{"formula": "regular In–O bond near the Al2O3/cation-terminated In0.5Ga0.5As(001) interface", "case": "0.5 Å into the amorphous Al2O3 from interface 1, the upper cation-terminated (001) face of In0.5Ga0.5As against Al2O3, total charge 0, reaction: among the atoms of In-O + H2, a step that breaks As-In, As-In, Ga-O, In-O and H-H and forms In-O, In-O, Ga-H and O-H", "xc": "HISS", "remark": "one path at one site in one model; a more direct path may be much lower; not checked against measurements", "TS energy referenced to the separated reactants, neutral site and gas-phase H2 [eV]": 1.20}
{"formula": "V_O near the interface of orthorhombic Hf0.5Zr0.5O2 with its (100) face on amorphous Al2O3", "case": "1.3 Å into the amorphous Al2O3 from interface 1, total charge 0, reaction: the O vacancy + H2 → 2 H on its cations", "xc": "r2SCAN+rVV10", "remark": "one path at one site in one model; the H2 is bound to the site; not checked against measurements", "TS energy referenced to the separated reactants, neutral site and gas-phase H2 [eV]": 1.43, "final-state energy relative to the isolated neutral site and gas-phase H2 [eV]": -0.73}